Crystal  Symmetry  Case  Theory  Result
CaNb₂CN₂  P6₃/mmc  spin-orbit: if heavy  DFT-r2SCAN  logarithmic moment ω_log of the Eliashberg spectral function at the r2SCAN level, after any spin-orbit correction 22.6 meV; r2SCAN London penetration depth λ_L in the clean limit, including any SOC correction 77 nm; ξ_0 (clean limit, r2SCAN + any SOC correction) 51 nm; relative width of the superconducting gap distribution on the Fermi surface in r2SCAN, with any spin-orbit coupling correction 19 %; λ⟨ω²⟩ (r2SCAN, with any SOC correction) 896 meV²
BaCuO₂(O₂)  P1̄  (001) slab  r2SCAN+U  E_surf 0.3 J/m^2
Cd₂SbAs  Pca2₁  -  r2SCAN+rVV10  average volume per atom 26 Å^3/atom
Na3Pd  Pnma  -  r2SCAN, for the best-conducting or the mean polarisation  lowest plasmon energy (best-conducting or mean polarization) 6.32 eV
Ca₂CuN₂  I4/mmm  double counting: fixed, bands: r2scan, kelvin: 600  r2SCAN+DMFT at 600 K with a fixed double counting  relative change in resistivity for a tenfold reduction in the assumed scattering rate 88 %
PtSe  P4₂/mbc  -  DFT-HSE06  ΔE_f -0.5 eV atom⁻¹
Ag₂ZnSiO₄  I4̄  -  DFT-r2SCAN  mass density 6.00 g/cc; ΔE vs. competing phases 13 meV atom⁻¹; cohesive energy per atom 4.51 eV atom⁻¹
PbBiZrNbO₇  P4₁  -  r2SCANh  static dielectric constant κ 61